At the MACE-MPA-0 (machine-learned potential) level, a S-for-Cl substitution (S_Cl) in KZn2BO3Cl2 (R32) (1 in 8) shows a substitutional energy of 3.1 eV.
At the r2SCAN level, an As-for-Si substitution (As_Si) in ditantalum silicide (Ibam) (under -1% of biaxial strain in the (100) plane, 1 in 8) shows a substitutional energy of 1.0 eV.
At the r2SCAN level, a P-for-Te substitution (P_Te) in ordered ZnTe0.25Se0.75 (P-43m) (1 in 4) shows a substitutional energy of 1.3 eV.
According to LDA, a C-for-N substitution (C_N) (site 3 of 4) in α-silicon nitride (P31c) (1 in 16) (remark: doubtful: it includes the strain energy of another functional's geometry) has a substitutional energy of 4.9 eV.
At the LDA level, a Br-for-Se substitution (Br_Se) (next to 4 Hg) in Hg3Zn3S4Se2 (P3m1) (1 in 6) (remark: doubtful: it includes the strain energy of another functional's geometry) shows a substitutional energy of 0.0 eV.
At the LDA level, an In-for-Al substitution (In_Al) in Zr2AlN MAX phase (1 in 8) (remark: doubtful: it includes the strain energy of another functional's geometry) shows a substitutional energy of 0.0 eV.
According to PBE, a Cd-for-Al substitution (Cd_Al) in ordered Al0.25Ga0.75P (P-43m) (1 in 4) (remark: doubtful: it includes the strain energy of another functional's geometry) has a substitutional energy of 1.9 eV.
At the PBE level, a Bi-for-Si substitution (Bi_Si) in silicon carbide (I-4m2) (under +0.5% of biaxial strain in the (001) plane, 1 in 16) (remark: doubtful) shows a substitutional energy of 5.9 eV.
At the MACE-MPA-0 (machine-learned potential) level, an Al-for-Pb substitution (Al_Pb) in ordered PbSe0.5Te0.5 (R-3m) (1 in 14) shows a substitutional energy of 0.3 eV.
According to PBEsol, a Cu-for-Li substitution (Cu_Li) in LiZn3 (P6_3/mmc) (1 in 6) (remark: doubtful) has a substitutional energy of 0.3 eV.
At the PBE level, Sc substituting for In in InAlO3 (R32) (1 in 8) shows a substitutional energy of -5.0 eV.
At the PET-OMat-S (machine-learned potential) level, Ta substituting for Zr in ZrTiSi4 (F222) (1 in 6) shows a substitutional energy of 0.0 eV.